DFT results

HfSSe (P2/m) by HSE06@PBE => calculated band gap 1.17 eV
GaBNP (P3m1), at 15 GPa by WC => calculated band gap 0.66 eV
Al2ScInO6 (P2_1/c), (001) biaxial strain, ε = +0.5% by HSE => calculated band gap 3.40 eV
Sn3PbO4, ultrathin sheet by HSE => calculated band gap 3.33 eV